First-principles data

crystal  system  theory  remark  absolute in-plane polar displacement of the cations with respect to the anions at mid-film [angstrom]  out-of-plane cation–anion polar displacement magnitude δ⊥ at the film center [angstrom]
free-standing (010) slab of monoclinic (P21/c) ZrO₂ with 6 cation layers  in-plane lattice relaxed, with areas as cut, bare  r2SCAN+rVV10  not checked against measurements  0.036  0.000
free-standing HfO₂ slab (parent phase: tetragonal P42/nmc, orientation: (110), cation layers: 6)  indexed on a 3.6 × 3.6 × 5.2 Å cell, with 1 × (3 O replaced by 2 N) on each face per 26 Å² cell  r2SCAN+rVV10  not checked against measurements; it may have no barrier to the lower form; only metastable  0.133  0.000
free-standing α-Al₂O₃(0001) thin film (corundum, R3̄c, 8 cation layers)  indexed on a 4.8 × 4.8 × 13.0 Å cell, with 1 × (3 O replaced by 2 N) on each face per 20 Å² cell  r2SCAN+rVV10  not checked against measurements; it may have no barrier to the lower form; only metastable  0.021  0.025
free-standing Hf₀.₅Zr₀.₅O₂ slab (parent phase: tetragonal P42/nmc, orientation: (112), cation layers: 12)  indexed on a 3.6 × 3.6 × 5.2 Å cell, Hf and Zr in alternate planes, bare  r2SCAN+rVV10  not checked against measurements; it may have no barrier to the lower form; only metastable  0.026  0.000